With PBEsol, we obtain for Co4 Ni3 Si4 V1 [Pm, #6] an average distance from the V site to its 13 nearest neighbors of 2.539 Å.